At the r²SCAN+D4 level, rhombohedral Al7N2P5 (R3m, rhombohedral) shows a volume of 17 Å³ per atom.

According to DFT-PBEsol, Pb7Se4Te3 (R3m) (remark: doubtful) has a mean electron effective mass of 0.12 electron masses.